With r2SCAN meta-GGA, we obtain for ZnSO$_{4}$ (#62) an effective hole mass along the crystallographic c axis of 1.3 mₑ, a hole effective mass along the b axis of 2.4 mₑ and a m*$_{h}$,a of 7.5 mₑ. With HSE06 hybrid DFT, we obtain for ZrBr$_{4}$ (#15) a calculated direct gap E$_{g}$^dir of 3.71 eV and a calculated fundamental gap including spin–orbit effects of 3.58 eV. Calculations on NaCeTiO$_{4}$ (#129) with r²SCAN+U yield a depth of the opposite-spin VBM below the overall VBM of 2.91 eV and an energy of the other spin channel's band edge above the conduction band minimum of 0.02 eV. With r²SCAN+rVV10, we obtain for Ca3LaSb3 (P213) an E_above_hull of 0.0 meV atom⁻¹, an atomization energy per atom of 4.08 eV per atom, a ρ$_{calc}$ of 4.79 g/cc and a SOC-corrected formation energy of -1.325 eV per atom. With r2SCAN meta-GGA, we obtain for Y$_{5}$P$_{4}$Te (#71) a width of the energy range where the principal components of Re ε differ in sign of 0.00 eV and an avg. Im ε$_{inter}$ for λ from 800 to 2500 nm of 3.2. With r²SCAN+rVV10, we obtain for BaMg$_{2}$MnSe$_{4}$ (#63) an electron m* (∥ a) of 0.60 mₑ, a m$_{e}$* along b of 1.2 mₑ and a c-axis electron effective mass of 1.4 mₑ. Calculations on RbUBr5 (C2/c) with r²SCAN+U yield a hole effective mass along the b axis of 13 mₑ and a hole effective mass at 4 degrees from the crystallographic a direction of 16 mₑ. With r²SCAN + spin-orbit coupling, we obtain for Rb$_{2}$HgTe$_{2}$ (#72) an energy separation of the spin-split valence bands of 0.00 meV, a linear-in-k valence-band spin-splitting parameter of 0.00 eV Å, a spin splitting of the conduction band of 0.00 meV and a k-linear conduction-band spin-splitting coefficient of 0.00 eV Å. With r2SCAN meta-GGA, we obtain for Hf2CoP (P21/m) a bare intraband plasma frequency ħω_p of 3.51 eV, a minimum unscreened plasma energy over polarizations of 2.69 eV, a lowest plasmon energy of 19.52 eV, a solar energy absorption of an opaque layer of 48 %, a visible light transmittance of a 10 nm film of 30 % and a width of the energy range where the principal components of Re ε differ in sign of 0.00 eV. Calculations on C$_{18}$H$_{18}$N$_{2}$O (#2) with HSE06 hybrid DFT yield a calculated direct gap E$_{g}$^dir of 3.37 eV and a calculated fundamental gap including spin–orbit effects of 3.37 eV. With r2SCAN meta-GGA, we obtain for LiPrTiO$_{4}$ (#129) a m$_{h}$* (ab plane) of 1.8 mₑ. With r2SCAN meta-GGA, we obtain for VO$_{2}$F (#9) an electron effective mass m* parallel to the reciprocal axis a* of 1.2 mₑ and a m$_{e}$* along b of 4.8 mₑ. With r2SCAN meta-GGA, we obtain for Ti$_{2}$Nb$_{6}$Rh (#12) a CIELAB lightness L* of 84, an a* of -1, a b* (CIELAB color) of 6 and a CIELAB chroma of 6. Calculations on PdTe$_{2}$Se (#2) with r²SCAN+rVV10 yield a Fermi-level DOS including spin-orbit effects of 0.32 per eV per atom. Calculations on Sc$_{3}$Rh$_{2}$Si$_{2}$ (#57) with r2SCAN meta-GGA yield a Sc 3d orbital occupancy per atom of 1.7, a DOS-weighted average of E − E$_{F}$ over occupied Sc 3d states of -2.21 eV, a Rh 4d orbital occupancy per atom of 8.4, a DOS-weighted average of E − E$_{F}$ over occupied Rh 4d states of -3.25 eV, a Si 3p orbital occupancy per atom of 3.2 and a DOS-weighted average of E − E$_{F}$ over occupied Si 3p states of -3.21 eV. Calculations on Ca$_{2}$BiS (#166) with r²SCAN+rVV10 yield a ΔH$_{f}$ of -1.62 eV per atom. Calculations on YZrAu$_{2}$ (#38) with r2SCAN meta-GGA yield a mean net atomic charge of Y from Bader analysis of 1.77 e, a mean net atomic charge of Zr from Bader analysis of 1.68 e and a mean net atomic charge of Au from Bader analysis of -1.72 e. With r2SCAN meta-GGA, we obtain for NiIrPt$_{2}$ (#65) an avg. Im ε$_{inter}$ for λ from 800 to 2500 nm of 58. Calculations on C$_{7}$H$_{12}$O$_{2}$ (#4) with r²SCAN+rVV10 yield a G-modulus of 5.9 GPa, a Young's modulus E of 15.2 GPa, a Poisson ratio (ν) of 0.28, a ρ$_{calc}$ of 1.26 g/cc, a bulk modulus of 11.4 GPa and a universal anisotropy index (5G_V/G$_{R}$ + K$_{V}$/K$_{R}$ − 6) of 0.83. Calculations on TaTe$_{4}$I (#2) with r²SCAN+rVV10 yield a ΔH$_{f}$ of -0.32 eV per atom. Calculations on C$_{2}$H$_{3}$ClCu$_{2}$N$_{4}$S (#15) with r²SCAN+rVV10 shifted to the HSE06 gap yield a n$_{b}$(589 nm) of 1.85, a refractive index at 589 nm at 25° to the c axis of 2.01 and a refractive index at 589 nm in a direction 38° from the a axis of 2.07. Calculations on C$_{6}$H$_{7}$NO$_{6}$S$_{2}$ (#2) with r²SCAN+rVV10 yield a Bader volume averaged over C sites of 10.7 Å3, a Bader volume averaged over H sites of 4.2 Å3, a Bader volume averaged over O sites of 17.9 Å3, a Bader volume averaged over N sites of 11.1 Å3 and a Bader volume averaged over S sites of 6.1 Å3. With r2SCAN meta-GGA, we obtain for Sc$_{3}$RhIr$_{2}$ (#123) a Sc 3d orbital occupancy per atom of 1.8, a DOS-weighted average of E − E$_{F}$ over occupied Sc 3d states of -3.01 eV, a Rh 4d orbital occupancy per atom of 8.4, a DOS-weighted average of E − E$_{F}$ over occupied Rh 4d states of -2.96 eV, an Ir 5d orbital occupancy per atom of 8.1 and a DOS-weighted average of E − E$_{F}$ over occupied Ir 5d states of -3.23 eV. Calculations on CaAg3Ga2 (Cmmm) with r2SCAN meta-GGA yield an ε$_{2}$^inter(0.5 eV) of 57, an ε$_{2}$^inter(0.75 eV) of 41, an ε$_{2}$^inter(1 eV) of 32, an ε$_{2}$^inter(1.25 eV) of 21, an ε$_{2}$^inter(1.5 eV) of 15 and an ε$_{2}$^inter(2 eV) of 13. With r²SCAN+rVV10, we obtain for ZrTeS (#186) a real part of the dielectric constant at a wavelength of 633 nm of 0.44 and an Im(ε) at 633 nm of 9.2. Calculations on Sr$_{3}$AgPtO$_{6}$ (#167) with r2SCAN meta-GGA yield a G-modulus of 53.6 GPa, a Young's modulus E of 138 GPa, a Poisson ratio (ν) of 0.29, a ρ$_{calc}$ of 7.01 g/cc, a bulk modulus of 111 GPa and a universal anisotropy index (5G_V/G$_{R}$ + K$_{V}$/K$_{R}$ − 6) of 0.08. With r2SCAN meta-GGA, we obtain for ZrMn$_{2}$ (#166) a zirconium site moment of -0.63 μ_B. With r2SCAN meta-GGA, we obtain for MgSi$_{23}$ (#223) a Bader volume averaged over Mg sites of 11.0 Å3 and a Bader volume averaged over Si sites of 21.7 Å3. Calculations on Sc$_{2}$OsIr (#225) with r2SCAN meta-GGA yield a shortest Sc–Ir distance of 2.77 Å and a shortest Sc–Os distance of 2.77 Å. With r²SCAN+U, we obtain for Ba$_{8}$Mn$_{8}$O$_{23}$ (#38) a C$_{11}$ of 239 GPa, a C$_{12}$ of 32.1 GPa, a C$_{13}$ of 44.0 GPa, a C$_{22}$ of 193 GPa, a C$_{23}$ of 62.8 GPa and a C$_{33}$ of 185 GPa. Calculations on NaNpO$_{2}$(CO$_{3}$) (#31) with r2SCAN meta-GGA yield a magnitude of the spin contribution to the neptunium magnetic moment in the presence of SOC of 1.49 μ_B and a total m$_{s}$ (with SOC) of 1.93 μB per formula unit. With r2SCAN meta-GGA, we obtain for MnNiAl2 (P4/mmm) a Bader volume averaged over Mn sites of 15.7 Å3, a Bader volume averaged over Ni sites of 18.3 Å3 and a Bader volume averaged over Al sites of 8.4 Å3.